crystal; space group; system; method; remark; relative energy vs. the C2 ordering with 54% heteroatomic pairs [meV atom⁻¹]
O3 S1 Si2; C2, monoclinic; 38% unlike-species pairs, C2 ordering; vdW-DF3-opt1; doubtful: it includes the strain energy of another functional's geometry; -22.99